Computed values

magnesium germanium nitride (MgGeN₂) (P6₃/mmc); PBEsol (remark: doubtful: the gap is so narrow that the bands may be inverted); CBM effective mass 0.17 m0
InIrNbLi (F-43m); r2SCAN; CBM effective mass 0.34 m0
Zn₃BeS₂Se₂ (Amm2); MGGAC; CBM effective mass 0.28 m0
In₂Lu₂Se₅S (Cm); rVV10; CBM effective mass 0.12 m0